Simulation summary

1. a-InGaZnO4 cooled at a rate of 3 × 10¹² K/s, Zn atom (bonded to 4 O; 3.95 Å from the defect) at an O vacancy holding one H (charge +1; as H on metal; the missing O was bonded to 2 Ga and 2 Zn; nearest metals Zn at 1.6 Å, Zn at 2.2 Å, Ga at 2.3 Å, Ga at 2.6 Å and Ga at 3.5 Å): LAK on r²SCAN geometries (remark: such values missed their lab check; a learned potential made the glass) QCC C_Q for Zn-67 -13.9 MHz
2. a-InGaZnO (In:Ga:Zn = 1:3:2), Zn atom (bonded to 4 O at 1.90 to 2.04 Å), defect-free quenched configuration #5: r²SCAN with semicore states (remark: such values missed their lab check; a learned potential made the glass; the sign means little, as η is near 1) QCC C_Q for Zn-67 -21.3 MHz
3. a-InGaZnO (In:Ga:Zn = 1:3:6), Zn atom (bonded to 4 O at 1.93 to 2.09 Å), defect-free quenched configuration #2: HSE06 on r²SCAN geometries (remark: such values missed their lab check; a learned potential made the glass) QCC C_Q for Zn-67 24.3 MHz
4. a-In-Zn-O (cation ratio In:Zn = 1:3), Zn atom (bonded to 4 O; 3.31 Å from the defect) at an O vacancy holding one H (charge -1; as H on metal; the missing O was bonded to 3 In and 1 Zn; nearest metals In at 1.7 Å, Zn at 2.0 Å, Zn at 2.2 Å, Zn at 2.7 Å and Zn at 3.0 Å): HSE06 on r²SCAN geometries (remark: such values missed their lab check; a learned potential made the glass; it may ionize in a larger cell; metals trap two of the electrons, and in HSE06 such forms are almost never as stable as charge +1) QCC C_Q for Zn-67 16.2 MHz
5. a-InGaZnO (In:Ga:Zn = 5:1:6), Zn atom (bonded to 4 O; to 5 O without the defect; 3.66 Å from the defect) at interstitial H (charge +1; as a hydroxyl; nearest metals Zn at 2.2 Å, Zn at 2.5 Å, In at 2.6 Å, In at 2.7 Å and Ga at 2.9 Å): LAK on r²SCAN geometries (remark: such values missed their lab check; a learned potential made the glass) QCC C_Q for Zn-67 22.8 MHz
6. a-Ga-Zn-O (cation ratio Ga:Zn = 1:2), Zn atom (bonded to 4 O at 1.92 to 2.05 Å) (the lower in coupling of 2 such), defect-free quenched configuration #2: HSE06 on r²SCAN geometries (remark: such values missed their lab check; a learned potential made the glass) QCC C_Q for Zn-67 -20.8 MHz
7. amorphous In-Ga-Zn oxide (In:Ga:Zn = 2:1:3), Zn atom (bonded to 4 O at 1.98 to 2.08 Å), defect-free, quenched sample 1: r²SCAN (remark: such values missed their lab check; a learned potential made the glass) QCC C_Q for Zn-67 17.0 MHz, η (EFG) 0.43
8. a-Ga-Zn-O (cation ratio Ga:Zn = 1:5), Zn atom (bonded to 4 O; 3.87 Å from the defect) at an O vacancy holding one H (charge +1; as H on metal; the missing O was bonded to 4 Zn; nearest metals Zn at 1.8 Å, Zn at 1.9 Å, Zn at 1.9 Å, Zn at 2.7 Å and Ga at 3.8 Å): LAK on r²SCAN geometries (remark: such values missed their lab check; a learned potential made the glass) QCC C_Q for Zn-67 22.2 MHz
9. a-Ga-Zn-O (cation ratio Ga:Zn = 2:1), Zn atom (bonded to 4 O; 2.40 Å from the defect) at interstitial H (charge -1; as H on metal; nearest metals Zn at 1.6 Å, Zn at 1.7 Å, Zn at 2.4 Å, Zn at 2.8 Å and Ga at 3.5 Å): HSE06 on r²SCAN geometries (remark: such values missed their lab check; a learned potential made the glass; usually not the lowest form at this charge; includes a lasting rearrangement of the glass) QCC C_Q for Zn-67 20.8 MHz
10. a-InGaZnO (In:Ga:Zn = 3:1:2), Zn atom (bonded to 4 O; 3.45 Å from the defect) at an O vacancy holding one H (charge +1; as H on metal; the missing O was bonded to 2 In and 1 Ga; nearest metals Ga at 1.8 Å, In at 2.2 Å, In at 2.4 Å, Ga at 3.4 Å and Zn at 3.5 Å): HSE06 on r²SCAN geometries (remark: such values missed their lab check; a learned potential made the glass) QCC C_Q for Zn-67 11.2 MHz
11. amorphous In-Ga-Zn oxide (In:Ga:Zn = 1:1:2), Zn atom (bonded to 4 O; to 5 O without the defect; 1.60 Å from the defect) at an O vacancy (charge 0; the missing O was bonded to 1 Ga and 2 Zn; nearest metals Ga at 1.5 Å, Zn at 1.6 Å, Zn at 1.7 Å, Zn at 3.2 Å and Ga at 3.3 Å): HSE06 on r²SCAN geometries (remark: such values missed their lab check; a learned potential made the glass) QCC C_Q for Zn-67 22.4 MHz
12. amorphous In-Ga-Zn oxide (In:Ga:Zn = 1:1:4), Zn atom (bonded to 4 O; 3.75 Å from the defect) at an O vacancy (charge 0; the missing O was bonded to 4 Zn; nearest metals Zn at 1.7 Å, Zn at 1.9 Å, Zn at 1.9 Å, Zn at 3.0 Å and In at 3.4 Å): HSE06 on r²SCAN geometries (remark: such values missed their lab check; a learned potential made the glass) QCC C_Q for Zn-67 18.9 MHz